Simulation summary

| Crystal | Space group | System | Method | Remark | Result |
|---|---|---|---|---|---|
| GaAlNi2Y4 | P4/mmm, #123 | - | SevenNet-l3i5 (machine-learned potential) | - | volume per atom 21.3 Å^3/atom |
| Al2InP2As | I-4m2, #119 | (100)-oriented surface, slab thickness = 8.0 Å | BEEF-vdW | - | conduction band minimum below the vacuum level 4.26 eV |
| CoMoAs2 | P63/mmc | (10-10) surface, 14.8 Å film | r2SCAN+rVV10 | - | density of states within about 0.2 eV of the Fermi energy 0.616 states/eV per atom |
| Ruddlesden-Popper dibarium stannate | I4/mmm, #139 | (100)-oriented surface, slab thickness = 10.4 Å | HSE12 | - | conduction band minimum below the vacuum level 1.41 eV |
| δ-Sb2Te | - | Nb-for-Sb substitution (site 3 of 3), 1 out of 24 | HSE06 | doubtful: it includes the strain energy of another functional's geometry | substitution energy E_sub 2.23 eV |
| Cu2MgSiS2Se2 | Fmm2, #42 | - | LAK | doubtful: it includes the strain energy of another functional's geometry | formation energy -0.77 eV/atom |
| ScIn2Al2N5 | Cm | neutral Sc-on-Al antisite (site 2 of 2), 30-atom cell, from the pure elements | optB88-vdW | doubtful: it includes the strain energy of another functional's geometry | E_f -1.65 eV |
| PtZrSSe3 | Cm, #8 | freestanding sheet, number of layers: 1 | sX-LDA | - | calculated band gap Eg 0.89 eV |
| AgRbO2 | Cmcm, #63 | (100)-oriented surface, slab thickness = 11.6 Å | HSE06 | - | E_surf 0.19 J/m^2 |
| InZnMoF6 | P312, #149 | (11-20)-oriented surface, slab thickness = 8.2 Å | HSE06 | - | magnetic moment 0.33 μ_B/atom |
| Tl3Cs2IBr4 | Cm, #8 | - | PBEsol | - | Cs2Tl3I5–Cs2Tl3Br5 mixing energy (C2/m endmembers as reference) 3.703 meV atom⁻¹ |
| NiCu5Pt2Fe2 | Pm, #6 | - | r2SCAN | - | magnetic moment 0.64 μ_B/atom |